First-principles data

Crystal & Space group & Functional & Electronic DOS in a window of about ±0.4 eV centered on the Fermi energy [states/eV per atom] \\
\hline
PtRhTiZn & I-4m2 & DFT-r2SCAN & 0.536 \\